We ran SG4 on a (10-11) slab of In4 Mg1 Ni2 [R-3m] (11.1 Å slab) (remark: doubtful: it includes the strain energy of another functional's geometry) and found that its E_surf is 1.0 J/m².